First-principles data

According to r²SCAN, the (001) surface of PtRhO2N (P21/c) has a surface formation energy of 1.49 J/m2.
At the r²SCAN level, the (101) surface of BaHo2BeO5 (P4/mbm) shows a surface formation energy of 0.81 J/m2.